Simulation summary

rev-vdW-DF2 gives an ordered monolayer of the thiol C12H10S (R-SH → RS* + ½ H2, R = biphenyl-4-yl) on adsorbate-free Mo(110) surface (packing density 4.09 molecules/nm², 2 per supercell) (remark: this kind of calculation missed its lab check) a monolayer thickness d between the uppermost atoms of the uncoated substrate and of the molecules, neglecting H of 9.9 Å.
RPBE//rev-vdW-DF2 predicts that SiCl3I(a) → SiCl3(a) + I(a) on CoSi(100)-Co/Si (remark: not checked against measurements) has a reaction energy at infinite separation of the adsorbed species of -1.32 eV.
r2SCAN-D4//PBE0-D3(BJ) gives the gas-phase reaction Ga(NEtMe)3 + HF → GaF(NEtMe)2 + HNEtMe (remark: not checked against measurements; the reactants first form a complex; the barrier from the reactants' complex may be much higher) an enthalpy of activation at 298 K (one step, relative to separated reactants) of -57.4 kJ/mol.
TASK on r2SCAN geometries gives SnO2:Ce (P42/mnm, 3.12% of Sn sites, [Ce] = 8.6×10²⁰ cm⁻³) (periodically doped with neutral impurities, r2SCAN cell parameters from before doping, excluding SOC) (remark: not checked against measurements) a doping-induced valence band edge shift (aligned at the host cores) of -0.010 eV, a fraction of spectral weight preserved at the valence band edge of 99 %, a cerium character of the valence band edge of 0.0 %, a CBM shift upon doping, with host-core alignment of 0.183 eV, a retained spectral weight at the conduction band minimum (CBM) of 93 % and a Ce contribution to the conduction band minimum of 0.2 %.
RPBE on r2SCAN geometries predicts that ruthenium replacing zirconium (Ru_Zr) in ZrC [Fm-3m] (rich limits from the elemental reference phases or the onset of spontaneous vacancy formation, neglecting secondary compound phases) (remark: not checked against measurements) has a solution energy of Ru under Zr-rich conditions, relative to bulk Ru of 3.10 eV and a solution energy of Ru under C-rich conditions, relative to bulk Ru of 2.23 eV.
HSE06+rVV10 on r2SCAN+rVV10 geometries gives one Ru atom on free-standing monolayer InSe with one Se vacancy in the upper face (where it lands from above, in a periodic sheet of 63 atoms) a highest occupied molecular orbital (HOMO) energy with respect to the vacuum on the atom's side of the sheet of -6.11 eV and an E_LUMO − E_vac (atom side) of -4.02 eV.
PBEsol ΔSCF on r2SCAN+rVV10 geometries predicts that a surface N atom (bonded to 2 H and Si, and to Al of the adsorbate; donating an H bond to N; level with the adsorbate-free surface's top heavy atom) beside intact adsorbed AlMe3 on β-Si3N4(0001) surface with 6.0 NH2 and 6.0 NH groups per nm² (surface concentration Γ = 0.67 nm⁻²) (remark: its lab check passed, but had no case like this) has a N 1s core-electron binding energy (CEBE) from the adsorbate-free substrate's vacuum level on a scale anchored to one measured line of 402.64 eV and a N 1s binding energy shift relative to the substrate peak of 2.09 eV.
LC-ωPBE-D3(BJ)/SMD//B3LYP-D4 gives the aqueous cleavage of the Si-Si bond of SiH2(OH)-Si(SiH3)(GeH3)2 (a cluster model of SiGe) by HF2⁻ (3 further explicit waters, etchant at 1 mol/L, associative path) (remark: this method missed its lab check; the change with temperature is unreliable) a log₁₀(k_TST/s⁻¹) per bond (80 °C, [etchant] = 1 M) of 2.7.
rev-vdW-DF2//r2SCAN+rVV10 gives the reaction Si (second layer) + Ge (top layer) → Si (top layer) + Ge (second layer) (direct exchange between the top two layers; the two bonded atoms swap places directly, with no adatom or vacancy to help) on H-covered Ge(001)-2×1 (2.56 nm² slab cell) (remark: not checked against measurements) an activation energy Ea of 2.52 eV and a reverse activation energy of 2.66 eV.
RPBE gives SiC [P63mc] (4H polytype, in biaxial tension in (11-20), equal strains in the plane, free along its normal) (remark: not checked against measurements) a biaxial σ_ideal (true stress, first peak) of 41.0 GPa and a biaxial engineering strain at peak stress of 16 %.
r2SCAN+rVV10 gives an unsupported (100) nanosheet comprising 6 cationic layers of orthorhombic Pca21-ZrO2 (polar axis along c, each face with 1 × (2 N substituted for 3 O) per 26 Å² surface cell) (remark: not checked against measurements) a fraction of the bulk polar displacement present at the slab centre, along the bulk polar direction of 98 %, an in-plane cation–anion polar displacement magnitude δ∥ at the film center of 0.284 Å and a magnitude of the relative cation–anion displacement along the surface normal in the middle of the slab of 0.000 Å.
r2SCAN meta-GGA predicts that cleavage fracture on a (111) plane decorated with Zn_Al substitutional defects in Al [Fm-3m] (Zn areal density 3.63 nm⁻², i.e. 1 per 4 in-plane primitive cells, uncharged cell, interlayer spacing 2.30 Å at the cut) (remark: not checked against measurements) has a relaxed W_sep (total for the two surfaces) of 1.839 J m⁻².